DFT results

According to r2SCAN+rVV10, the (111) surface of Rb3KLi2Y2(O2)F10 (C2/c) has a surface energy γ of 0.42 J m-2. According to r2SCAN, IrPd6Ge (Fm-3m) has a crystal density of 12.74 g/cm³, an energy relative to competing phases of 132 meV atom⁻¹, an atomization energy per atom of 4.54 eV/atom and a density of states at the Fermi energy of 0.83 per eV per atom. At the r2SCAN level, CoBe6B2 (P-62m) shows a crystal density of 3.21 g/cm³, an atomization energy per atom of 4.25 eV/atom and a density of states at the Fermi energy of 0.20 per eV per atom. At the HSE06 level, Al3SiS6 (P-6) shows a calculated band gap E_g of 2.91 eV. At the isotropic Eliashberg theory in r2SCAN level, YZr6NbN8 (Fm-3m) shows a r2SCAN superconducting transition temperature from isotropic Eliashberg theory of 16.7 K. According to PBEsol, Li5MgHf18N24 (P-3m1) (wavelength: 633, thickness: 10) has a lowest plasma energy ħω_p over all polarisations of 5.24 eV, an ω_p,mid/ω_p,max (principal values) of 1, a photon-energy span of the optically clear window above the lowest-lying plasmon mode of 0.48 eV, a spectral reflectance at 633 nm of 3 %, a plasmonic figure of merit −ε′/ε″ at 633 nm of 0.00 and a lightness index L* of 42. At the r2SCAN+U level, LiNiO2 (P21/c) shows a V/N of 8.3 Å^3/atom. At the r2SCAN level, Sr2BiCdO6 (P21/c) shows a G of 27 GPa and an elastic modulus (E) of 75 GPa. At the DD-r2SCANH with spin-orbit coupling level, ScAsS3 (Cmc21) shows a calculated band gap E_g of 1.69 eV. At the r2SCAN level, the (113) surface of BaCaTl6 (P4/mmm) shows a workfunction of 3.11 eV. According to r2SCAN, Hf6ON2 (P-31m) has an incompressibility of 189 GPa. At the r2SCAN level, Y4Zr3O12(111) surface (P-1) shows an ionization potential of 6.34 eV. At the phonons at Γ and the response to a field (r2SCAN+rVV10) level, NbSe2I2 (C2/m) (temperature: 600, bands: hse06, carriers: electrons, doping: 19) shows an ε_static as supplied to AMSET of 7.6 and an effective polar phonon energy of 18 meV. According to r2SCAN, the (2-1-13) surface of Bi4CuGeIr7Te3Se8 (R3) (remark: may be polar) has a surface energy γ of 1.00 J m-2. According to r2SCAN+rVV10, BeAlAsPo (R3m) has an incompressibility of 63 GPa. At the r2SCAN level, ScCuZnAsP(01-12) surface (P3m1) shows a surface energy γ of 0.73 J m-2. At the r2SCAN+rVV10 level, PdSeS (Cc) shows a G of 36 GPa and an elastic modulus (E) of 91 GPa. According to strained cells' levels (r2SCAN, without spin-orbit coupling), Ba2GeAs2P2 (I212121) (temperature: 600, bands: hse06, carriers: electrons, doping: 19) has a CBM deformation potential E_def of 2.0 eV. At the r2SCAN level, Y2NBr2 (P-3m1) shows a calculated band gap E_g of 0.00 eV. At the r2SCAN level, VW3 (Pm-3n) shows a V/N of 15.4 Å^3/atom. At the r2SCAN level, Y2Bi2O7 (P21) shows a r2SCAN high-frequency relative permittivity of 5.10. At the r2SCAN level, YMg4Cu(100) surface (Cmmm) shows a workfunction of 3.36 eV. According to r2SCAN+rVV10, MgSn4Sb (P6/mmm) has a G of 21 GPa and an elastic modulus (E) of 57 GPa. At the r2SCAN, without spin-orbit coupling, over all directions level, Ba2PbTiO6 (Pmc21) shows an effective mass of electrons of 0.53 m_0. At the r2SCAN level, W2Mn (I4/mmm) shows a crystal density of 15.68 g/cm³, an energy relative to competing phases of 214 meV atom⁻¹, an atomization energy per atom of 6.17 eV/atom and a density of states at the Fermi energy of 1.03 per eV per atom. At the r2SCAN+rVV10 level, Cd3Si2As2Te4 (I-42d) shows a G of 22 GPa and an elastic modulus (E) of 57 GPa. At the r2SCAN level, YFe3RhAs12 (P2/c) shows a G of 96 GPa and an elastic modulus (E) of 231 GPa. At the r2SCAN level, Hf2CoRhSb2 (I-42d) shows a net magnetization of 0.00 Bohr magnetons per atom. According to r2SCAN, Mg4RhZn (I422) has a calculated band gap E_g of 0.00 eV. According to HSE06, Pd3Pt5Se8 (P-4) has a net magnetization of 0.00 Bohr magnetons per atom. At the TASK level, Y2ZnGaSiAsO2 (R3m) shows a calculated E_g^dir − E_g (TASK) of 0.44 eV. According to r2SCAN, from the optical spectrum, Ti7Si4N13 (R-3m) has a plasma frequency of the conduction electrons of 3.28 eV.